## PtTe₄ (space group P4/m)
r2SCAN+rVV10 results
E_form: -0.09 eV per atom

## LiBe2BO4 (space group I-42m)
r2SCAN, harmonic results
lowest zone-center optical phonon frequency from r2SCAN (imaginary modes shown as negative): 427 cm^-1
highest q = 0 phonon frequency from the analytic part of the r2SCAN dynamical matrix: 947 cm^-1
minimum r2SCAN phonon frequency at cell-doubling zone-boundary points (negative if imaginary): 245 cm^-1
frequency of the leading phonon instability in r²SCAN (negative, 0 if no mode is unstable): 0 cm^-1
highest r2SCAN phonon frequency: 1165 cm^-1
average phonon frequency (r2SCAN): 630 cm^-1

## Mo₂Li₃N₄ (space group R3̄m), spin-orbit: if heavy
r2SCAN with the coupling to phonons results
Sommerfeld coefficient γ (r2SCAN, SOC-corrected where applicable): 5.90 mJ/(mol K²)

## Pb₃TlCa₄ (space group Im3̄m), wavelength: 800, thickness: 10
DFT (PBEsol) results
CIE b*: 10
C*_ab: 14
solar absorption efficiency of a flat surface: 28 %
visible light transmittance of a film 10 nm thick: 49 %
hyperbolic window width ΔE: 0.00 eV
difference in reflectivity between polarization directions at a wavelength of 800 nm: 0 points

## Hf₄AlSe₄S₄ (space group F4̄3m)
r2SCAN+rVV10 results
E_form: -1.51 eV per atom

## Mo₂NbTa₃C₂N₄ (space group P3m1)
r2SCAN, with independent particles results
optical constant k of the film at 365 nm: 2.24
film refractive index at 365 nm: 4.04

## LuS₂ (space group P4/nmm), (210) surface
r2SCAN+rVV10 results
remark: perhaps lowered by a distortion
γ_surf: 0.73 J m-2

## ZnBa₂N₂ (space group I4/mmm), temperature: 300
Boltzmann equation in r2SCAN results
isotropic average of the lattice thermal conductivity tensor at 300 K (Boltzmann transport, r2SCAN meta-GGA): 2.78 W m⁻¹ K⁻¹
300 K lattice thermal conductivity (LTC) in the lowest-κ direction from r2SCAN Boltzmann transport calculations: 2.56 W m⁻¹ K⁻¹
max-to-min anisotropy ratio of the phonon thermal conductivity at 300 K from r²SCAN BTE calculations: 1.26
mean relative spectral width of the phonon modes at 300 K from Boltzmann transport theory at the r²SCAN level: 4.39 %
off-diagonal fraction κ_OD/κ_L at 300 K (BTE, r2SCAN): 6.70 %

## V₂MgO₄ (space group I4₁/a)
r2SCAN+U results
exothermicity of the reaction with ice: 0.14 eV per molecule

## AlTc₃Mo₂W (space group P4/mmm), (001) surface
DFT (PBEsol) results
γ_surf: 2.57 J m-2

## Nb₄MgLi₂O₈ (space group P2/m)
DD-r2SCANH with spin-orbit coupling results
computed E_g: 2.36 eV

## IrV3O9 (space group C2/c)
r2SCAN+U results
mass density: 4.07 g/cc
ΔE vs. competing phases: 17 meV per atom

## In₂ScS₄ (space group C2/m)
r2SCAN+rVV10 results
volume per atom: 23.0 Å3/atom

## barium zinc oxysulfide (space group Cmcm), bands: hse06, direction: fastest, kelvin: 300, field: 100, length: 50
ensemble Monte Carlo (on r2SCAN's valleys corrected by HSE06) results
maximum electron drift velocity: 1.62 10⁷ cm/s
field strength at which the electron drift velocity rises to 90% of its maximum: 210 kV/cm
drift velocity of electrons in an electric field of 100 kV/cm: 0.77 10⁷ cm/s
average carrier energy for electrons under a 100 kV/cm applied field: 0.051 eV
electron v_avg from x = 0 to 50 nm under an applied field of 100 kV/cm: 0.74 10⁷ cm/s
μ_e along the field (Monte Carlo): 94 cm2/V·s

## MnGeO₄ (space group Cmmm), pair: Ge Mn
a learned potential, in random cells that it relaxed and DFT didn't results
MLIP ordering energy (MLIP-relaxed cells, no DFT relaxation): 1 meV per atom

## Mo₇Gd₇O₃₀ (space group R3̄), temperature: 300
Boltzmann equation in r2SCAN+U results
remark: without scattering by spins
average lattice thermal conductivity at 300 K (r2SCAN+U): 1.63 W m⁻¹ K⁻¹
lattice thermal conductivity along the least conductive direction at 300 K (BTE, r2SCAN+U): 1.62 W m⁻¹ K⁻¹
lattice thermal conductivity anisotropy κ_max/κ_min at 300 K (r2SCAN+U, BTE): 1.01

## MgNaSb (space group P4/nmm)
HSE06 hybrid DFT results
computed direct band gap: 1.71 eV

## GeTeO5 (space group C2/c)
HSEsol results
E_form: -1.25 eV per atom

## AlMg₂C (space group R3̄m)
r2SCAN, from the Fermi surface results
average Drude plasma frequency: 4.50 eV

## SnGe₃O₈ (space group Immm)
r2SCAN meta-GGA results
volume per atom: 10.0 Å3/atom

## Cs₃AsTe₃ (space group P2₁/c), (120) surface
r2SCAN+rVV10 results
γ_surf: 0.25 J m-2

## hexagonal barium zirconium selenide, (202̄1) surface
r2SCAN+rVV10 results
γ_surf: 0.47 J m-2

## delafossite CuInO2 (space group R-3m)
r2SCAN+U+rVV10 results
shear elastic modulus: 38 GPa
E: 104 GPa

## BaSrSi4 (space group P-3m1)
r2SCAN, from the optical spectrum results
free-carrier plasma frequency ω_p: 3.04 eV